## Sr2SnCl6 (space group Immm)
HSE06 hybrid DFT results
computed minimum direct energy gap: 4.69 eV

## ZrRe4B4 (space group P4_2/n)
r2SCAN meta-GGA results
enthalpy of formation: -0.34 eV/atom

## GdCoIn5 (space group P4/mmm)
r2SCAN meta-GGA results
modulus of rigidity (G): 41.1 GPa
Young's modulus of elasticity: 104 GPa

## RbMnAlF6 (space group Imma)
r²SCAN+U results
total magnetic moment per atom: 0.00 Bohr magnetons per atom

## LaPd2Be (space group Cmcm)
r2SCAN meta-GGA results
total magnetic moment per atom: 0.00 Bohr magnetons per atom

## ThFeSi (space group I4_1md)
r2SCAN meta-GGA results
energy gain of the FM state over the most stable alternative spin configuration: -47 meV per magnetic atom

## FeNiB (space group P4/mbm)
r2SCAN meta-GGA results
mean atomic volume: 8.9 Å3/atom

## GaSe5SCl3 (space group Cm)
rev-vdW-DF2 results
enthalpy of formation: -0.40 eV/atom

## Li5CdSnSb (space group R3m)
r²SCAN+rVV10 results
computed minimum direct energy gap: 1.03 eV

## YZn9 (space group P6/mmm), spin polarization neglected
r2SCAN meta-GGA results
mean atomic volume: 15.8 Å3/atom

## Li3Ni2CoO6 (space group C2/m)
r²SCAN+U results
density: 4.90 g/cm^3
signed distance to the hull of all other phases (positive above): 15 meV/atom

## Ba2SrCu3O6 (space group C2/m)
r2SCAN meta-GGA results
total magnetic moment per atom: 0.00 Bohr magnetons per atom

## TiCrNi2B2 (space group Pmn2_1)
the learned potential PET-OMATPES, at its own relaxed structure and not DFT's results
MLFF-relaxed volume: 9.61 Å3/atom
formation energy (MLIP relaxation, no DFT): -0.516 eV/atom
ΔE_hull from MLFF-only structural relaxation: 106 meV/atom

## Cs2SrCaBi2 (space group P21/m)
HSE06 hybrid DFT results
computed VBM–CBM gap: 1.61 eV

## PbMn4O5 (space group R-3m)
r²SCAN with spin-orbit coupling, self-consistent results
MAE per unit volume K in r2SCAN with self-consistent spin-orbit coupling: -1.70 MJ/m³
self-consistent r2SCAN magnetic anisotropy energy per magnetic atom: -0.321 meV

## MnBr2·2H2O (space group C2/m)
r²SCAN+U+rVV10 results
largest atom-resolved magnetic moment: 4.20 Bohr magnetons
volume magnetization μ_0M: 0.00 T
energy gain of the FM state over the most stable alternative spin configuration: -3 meV per magnetic atom

## KPdBi2 (space group P4/nmm)
DFT (PBE) results
total magnetic moment per atom: 0.00 Bohr magnetons per atom

## Sr3Rh2O5Cl2 (space group I4/mmm)
r2SCAN meta-GGA results
largest atom-resolved magnetic moment: 0.67 Bohr magnetons
volume magnetization μ_0M: 0.00 T
unsigned degree of spin polarisation at E_F: 0.0 %
energy gain of the FM state over the most stable alternative spin configuration: 0.0 meV per magnetic atom

## Cs2NaAlP2 (space group Ibam)
r2SCAN meta-GGA results
density: 3.57 g/cm^3
signed distance to the hull of all other phases (positive above): -64 meV/atom
cohesive energy E_c: 2.83 eV/atom

## CuHf2N2 (space group I4/mmm), spin polarization neglected
r2SCAN meta-GGA results
enthalpy of formation: -1.37 eV/atom

## Zr6RuTe2 (space group P-62m)
DFT (PBE) results
total magnetic moment per atom: 0.00 Bohr magnetons per atom

## Ti3Co3BeB2 (space group P-62m)
r2SCAN meta-GGA results
total magnetic moment per atom: 0.06 Bohr magnetons per atom

## CsCoS2 (space group Cmce)
r2SCAN meta-GGA results
computed VBM–CBM gap: 0.29 eV

## LiSrInAs2 (space group P3m1)
r2SCAN meta-GGA results
density: 4.77 g/cm^3
cohesive energy E_c: 3.25 eV/atom
density of states at the Fermi level: 0.003 per eV per atom